gaseous HSCH2CH2SH, name: 1,2-ethanedithiol by ωB97X-D3(BJ) → bond distance d(C–S) 1.809 Å, bond distance d(S–H) 1.338 Å, bond distance d(C–H) 1.093 Å, d(C–C) 1.523 Å